{"compound": "one Ir atom filling a monovacancy 2.1 Å beneath the Ru(0001) surface", "method": "rev-vdW-DF2", "height of Ir above the clean surface's top atoms [Å]": -2.06, "displacement of Ir from the lattice site [Å]": 0.01, "distance from Ir to the nearest Ru [Å]": 2.61, "Bader charge of Ir [e]": -0.30, "largest displacement of a host atom [Å]": 0.02}
{"compound": "Ir in place of one Rh atom 2.3 Å below the Al/Rh-terminated RhAl(110) surface", "method": "rev-vdW-DF2", "height of Ir above the clean surface's top atoms [Å]": -2.25, "displacement of Ir from the lattice site [Å]": 0.00, "distance from Ir to the nearest Al [Å]": 2.55, "distance from Ir to the nearest Rh [Å]": 2.96, "Bader charge of Ir [e]": -2.31, "largest displacement of a host atom [Å]": 0.01}
{"compound": "Ti5Si3(0001) slab with one Ir atom substituted at the Ti site 0.2 Å below its Si/Ti-terminated surface", "method": "rev-vdW-DF2", "height of Ir above the clean surface's top atoms [Å]": -0.46, "displacement of Ir from the lattice site [Å]": 0.30, "distance from Ir to the nearest Si [Å]": 2.44, "distance from Ir to the nearest Ti [Å]": 2.79, "Bader charge of Ir [e]": -1.53, "largest displacement of a host atom [Å]": 0.18}
{"compound": "Ir in place of one Ta atom 4.6 Å below the Ta(110) surface", "method": "rev-vdW-DF2", "height of Ir above the clean surface's top atoms [Å]": -4.62, "displacement of Ir from the lattice site [Å]": 0.04, "distance from Ir to the nearest Ta [Å]": 2.81, "Bader charge of Ir [e]": -1.72, "largest displacement of a host atom [Å]": 0.08}